Computed values

Task: estimate the r²SCAN result for a (11-20)-oriented surface of Sc4AgGaAl2 [R-3m, rhombohedral] (outermost layer Sc4AgGaAl2, subsurface Sc4AgGaAl2).
Answer: scalar surface stress ½ Tr f (positive if tensile) 1.4 N/m

Q: What does r2SCAN with HSE06 band edges give for the Cl_O defect in Ag6Mo10O33 [P-1, triclinic] (chemical potentials from equilibrium with the compound's decomposition products, position 2i, (x, y, z) = (0.04, 0.62, 0.63))?
A: The formation energy at the VBM for charge state +1 is -0.21 eV, the formation energy at the VBM for charge state 0 is 1.42 eV and the formation energy at the VBM for charge state -1 is 4.13 eV.

Task: estimate the r²SCAN result for a (001)-oriented surface of MgZr2Ag [P4mm, tetragonal] (outermost layer Mg, subsurface Zr).
Answer: work function Φ 2.97 eV

Q: What does HSE06 give for a (001)-oriented surface of KNbF6 [P42/mcm, tetragonal] (outermost layer a half layer of K, subsurface 2 F, from the bulk band edges)?
A: The ionisation energy is 10.02 eV.

Q: What does r²SCAN give for a (100)-oriented surface of NdFe4Sb12 [Im-3, cubic] (outermost layer NdSb4, subsurface 4 Sb)?
A: The work function Φ is 4.32 eV.

Task: estimate the r²SCAN result for the V_Mg^{0} defect in MgSeO3 [Pnma, orthorhombic] (under magnesium-rich conditions).
Answer: ΔE_f without atomic relaxation 9.79 eV and change in total magnetization 2 Bohr magnetons

Task: estimate the r²SCAN result for a (112)-oriented surface of LaGa2Al2 [I4/mmm, tetragonal] (outermost layer Ga, subsurface LaAl2).
Answer: surface energy per unit area 0.80 J m⁻²

Q: What does r²SCAN give for the Y_Hf–V_O complex in monoclinic HfO2?
A: The lowest energy found relative to the nearest-neighbour configuration for defects 3.57 Å apart in charge state +1 is 0.30 eV, the lowest energy found relative to the nearest-neighbour configuration for defects 3.73 Å apart in charge state +1 is 0.45 eV, the lowest energy found relative to the nearest-neighbour configuration for defects 3.92 Å apart in charge state +1 is 0.36 eV, the lowest energy found relative to the nearest-neighbour configuration for defects 4.28 Å apart in charge state +1 is 0.45 eV, the lowest energy found relative to the nearest-neighbour configuration for defects 4.52 Å apart in charge state +1 is 0.40 eV and the lowest energy found relative to the nearest-neighbour configuration for defects 4.77 Å apart in charge state +1 is 0.37 eV.